Calculated properties

At the r2SCAN+rVV10 level, a neutral In atom on Al's site in clean AlN (10-10) (1.23 nm² cell) shows a mean In–host bond length with In in the top atomic layer of 2.08 Å, a d_mean of the In–host bonds, In in the 2nd atomic layer of 2.11 Å, an average In–host bond length for In in the third atomic layer of 2.12 Å, a mean length of the In atom's bonds to the host (in the fourth atomic layer) of 2.10 Å and a d_avg of the In–host bonds with In in atomic layer 6 of 2.09 Å. At the r2SCAN+rVV10 level, a neutral In atom on Ga's site in clean (111)A surface of GaAs with 2×2 reconstruction (1.66 nm² cell) shows a mean In–host bond length with In in the top atomic layer of 2.59 Å, an average In–host bond length for In in the third atomic layer of 2.62 Å and a mean length of the In atom's bonds to the host (in the fifth atomic layer) of 2.59 Å.